Calculated properties

freestanding (100)-oriented rutile SnO2 (P42/mnm) film 6 cation layers thick, 2×1 cell, with 1 × (O replaced by 2 F) on each face per 30 Å² cell by one-shot HSE06 on r²SCAN+rVV10 orbitals and geometries (remark: not checked against measurements; the k-mesh can miss a band edge) → ionisation energy (mean of both faces) 9.91 eV
a-InGaZnO (In:Ga:Zn = 2:1:2) with one O atom replaced by F, nearest neighbors of the original O atom: Ga (1.94 Å), Zn (1.98 Å), Zn (1.99 Å), In (2.22 Å) by DD-PBE0 (remark: a learned potential made the glass; not checked against measurements; one site in one model) → transition level below conduction band (+1/-1) -0.79 eV
a-Si3N4 with 4.3 NH2/nm² and 4.3 NH/nm², RuO4 adsorbed on a full inhibitor layer of benzenethiol (bound by PhSH + NH2* → C6H5S* + NH3; 3.4 per nm²), less one molecule per cell,, 1.16 nm² surface unit cell by transition-state theory on r²SCAN+rVV10 (remark: not checked against measurements; one patch of a glass that a learned potential made; the slab has a lower form; with estimated vibrations) → Arrhenius activation energy of molecular desorption (250 °C) 0.47 eV, log10 of the prefactor of molecular desorption in s⁻¹ (250 °C) 15.4, log10 of the rate constant of molecular desorption in s⁻¹ (150 °C) 9.8, log10 of the rate constant of molecular desorption in s⁻¹ (250 °C) 10.9, log10 of the rate constant of molecular desorption in s⁻¹ (350 °C) 11.6
Co + O2CH dissociation channel of the isolated Co(O2CH) molecule by PBE0-D3(BJ)//ωB97X-D3(BJ) (remark: not checked against measurements) → bond dissociation energy at 0 K 3.74 eV